First-principles data

compound & symmetry & theory & atomization energy per atom with SOC [eV atom⁻¹] \\
\hline
Hf₃SiO₈ & No. 215 & r²SCAN & 7.34 \\
Ca₂TaN₃ & No. 36 & r²SCAN & 5.82 \\